[DFT-r2SCAN] Zn at the [1-210](10-12) STGB in hcp Ru (tilt axis [1-210], boundary plane (10-12)), substituting on the most compressed Ru site, one solute atom per 0.69 nm² (remark: this method missed its lab check): impurity segregation energy with respect to the substitutional position in bulk Ru (negative = attractive) = -0.56 eV